Calculated properties

* cadmium orthogermanate (#121): HSE06 (remark: without LO-TO splitting) maximum zone-center phonon frequency (no LO-TO splitting) 765 cm^-1
* In1 Rb2 Te2 Tl1 (#6): PBEsol+D3(BJ) hole effective mass mh* harmonically averaged over directions 0.690 mₑ
* ordered Ga0.5Al0.5Se (#187): PET-OMAD-S+D3(BJ) (machine-learned potential) formation energy from the elements -0.56 eV per atom
* Al6 As5 Sb1 (#115), at 2 GPa: r2SCANh calculated direct gap Eg,dir 1.841 eV
* Mg2Al2S3Te2 (P-3m1): HSE06+D3 mean atomic volume 23.9 Å3/atom
* ordered V5In0.5Ga0.5 (#12), +2% biaxial strain in the (100) plane: PBEsol (remark: without LO-TO splitting) maximum zone-center phonon frequency (no LO-TO splitting) 337 cm^-1
* CoIn2SnBi (P3m1): r2SCAN mean atomic volume 24.7 Å3/atom
* Au1 Sc1 Zn2 (#225): r2SCAN formation energy from the elements -0.49 eV per atom
* Br1 H3 Sn2 (#63): r2SCAN+rVV10 calculated E_gap 0.83 eV
* rock-salt cadmium monoxide: revTPSS formation energy from the elements -1.05 eV per atom [measured: formation enthalpy = -61.7 kcal/mol (monteponite, 298 K)]
* Ta5VN6 (P-6): PBEsol (remark: without LO-TO splitting) maximum zone-center phonon frequency (no LO-TO splitting) 725 cm^-1
* Ga2B4N3P3 (C222): PET-OMAD-S (machine-learned potential) (remark: without LO-TO splitting) maximum zone-center phonon frequency (no LO-TO splitting) 856 cm^-1